* RhCoAl (Fmmm): DFT-r2SCAN magnetic moment 0.70 μB per atom
* WTiCrC3 (P-6m2), P-6m2 order with 14% unlike pairs: PET-OMat-S (machine-learned potential) K0 291 GPa